Calculated properties

[HISS] beta-Si3N4 (P63/m), C on Si's site next to interstitial H, net spin 1 μB at charge -2 and 0 μB at charge -3, in a metastable form at charge -2 (remark: one charge is never the lowest (negative U); this method missed its lab check): (2−/3−) charge transition level above the VBM = 4.52 eV, (2−/3−) charge transition level below the CBM = 2.10 eV
[DD-RSH-CAM] diamond cubic Si (Fd-3m), Tl on Si's site (remark: spin-orbit coupling matters here, and is left out; may be too deep; a charge may not be stable; a less sure level; this method missed its lab check): (+/0) charge transition level above the VBM = 0.23 eV, (+/0) charge transition level below the CBM = 0.85 eV
[r2SCAN with HSE06 band edges] alpha-calcium difluoride, hydrogen incorporated on the fluorine sublattice (H(F)) (remark: a charge may not be stable; the host's gap may be too narrow; the carriers probably lie mostly on the host's atoms): (0/2−) charge transition level above the VBM = 9.43 eV, (0/2−) charge transition level below the CBM = 0.02 eV
[DFT-HSE06] MgO (Fm-3m), interstitial Mn (remark: a lower state may be missing; less sure for a partly filled d or f shell; the host's gap may be too narrow; this method missed its lab check): (3+/2+) charge transition level above the VBM = 1.84 eV, (3+/2+) charge transition level below the CBM = 4.70 eV, (2+/+) charge transition level above the VBM = 3.24 eV, (2+/+) charge transition level below the CBM = 3.30 eV, (+/0) charge transition level above the VBM = 5.67 eV, (+/0) charge transition level below the CBM = 0.86 eV
[r2SCAN with HSE06 band edges] diamond-cubic Ge (Fd-3m), F on Ge's site (remark: an unsure finite-size correction; not converged with the cell's size; spin-orbit coupling matters here, and is left out; this method missed its lab check): (0/−) charge transition level above the VBM = 0.40 eV, (0/−) charge transition level below the CBM = 0.36 eV
[DFT-HSE06] 2H-tungsten(IV) selenide, carbon incorporated on the selenium sublattice (C(Se)): (0/−) charge transition level above the VBM = 0.81 eV, (0/−) charge transition level below the CBM = 0.71 eV
[DFT-HSE06] monoclinic hafnium(IV) oxide, gold incorporated on the hafnium sublattice (Au(Hf)), total magnetic moment 1 μB for q = -4 and 0 μB for q = -5 (remark: it has rearranged away from the named sites; one charge is never the lowest (negative U); an unsure charge correction): (4−/5−) charge transition level above the VBM = 4.23 eV, (4−/5−) charge transition level below the CBM = 1.49 eV
[DD-RSH-CAM] GeSi₃ (P4̄m2), hafnium incorporated on the silicon sublattice (Hf(Si)), chemically ordered alloy, 2g lattice site, coordination shell of 2 Si and 2 Ge with mean radius 2.38 Å (remark: spin-orbit coupling matters here, and is left out; less sure for a partly filled d or f shell; a charge may not be stable; this method missed its lab check): (2+/0) charge transition level above the VBM = 0.06 eV, (2+/0) charge transition level below the CBM = 0.84 eV